DFT results

Co4NiSn10 (I4/mmm)
functional: SevenNet-l3i5 (machine-learned potential)
bulk modulus: 77 GPa

IrMoO<sub>5</sub> (Pmma)
functional: PET-MAD-S 1.6 (machine-learned potential)
volume: 11.5 Å³ per atom